Computed values

Within HSE06 on r2SCAN geometries, a single interstitial K atom in a-Zr2Al2O7 (+1 charge state, average over supercells) (remark: not checked against measurements; a learned potential made the glass; a lower path may be missing) is found to have a diffusion barrier for 10 Å of travel starting at the global-minimum site of 3.81 eV.

Within r2SCAN+rVV10 on r2SCAN geometries, a single interstitial Tl atom in a-InGaZnO4 (+1 charge state, average over supercells) (remark: not checked against measurements; a learned potential made the glass; charge or spin leaves the guest in some cells; a lower path may be missing) is found to have a diffusion barrier for 10 Å of travel starting at the global-minimum site of 2.63 eV.

Within PBEsol on r2SCAN geometries, cobalt interstitial in methylated silica glass (SiCOH) with two methyls per three silicon atoms (0 charge state, average over supercells) (remark: not checked against measurements; the glass is a bond-switching model; charge or spin leaves the guest in some cells; an electronic state is unsure; a lower path may be missing; a saddle is unconfirmed) is found to have a diffusion barrier for 10 Å of travel starting at the global-minimum site of 1.77 eV.

a single interstitial Mg atom in a-GeO2 (+2 charge state, average over supercells) was studied in PBEsol on r2SCAN geometries (remark: not checked against measurements; a learned potential made the glass), where its diffusion barrier for 10 Å of travel starting at the global-minimum site equals 1.28 eV.

Within r2SCAN+rVV10 on r2SCAN geometries, a single interstitial Zn atom in a-Al2SiO5 (+2 charge state, average over supercells) (remark: not checked against measurements; a learned potential made the glass) is found to have a diffusion barrier for 10 Å of travel starting at the global-minimum site of 2.21 eV.

an extra Na atom in silicon-rich hydrogenated amorphous silicon nitride (SiN:H) with 13% H (charge +1, mean over cells) was studied in r2SCAN (remark: not checked against measurements; the glass is a bond-switching model; a lower path may be missing), where its diffusion barrier for 10 Å of travel starting at the global-minimum site equals 2.30 eV.

Within PBEsol on r2SCAN geometries, interstitial Li in OH-containing a-SiO2 at one OH group per six Si (+1 charge state, average over supercells) (remark: not checked against measurements; the glass is a bond-switching model) is found to have a diffusion barrier for 10 Å of travel starting at the global-minimum site of 0.73 eV.

Within DD-PBE0 on r2SCAN geometries, a single interstitial Sb atom in a-InGaZnO4 (+5 charge state, average over supercells) (remark: not checked against measurements; a learned potential made the glass; a saddle is unconfirmed; a lower path may be missing) is found to have a diffusion barrier for 10 Å of travel starting at the global-minimum site of 5.80 eV.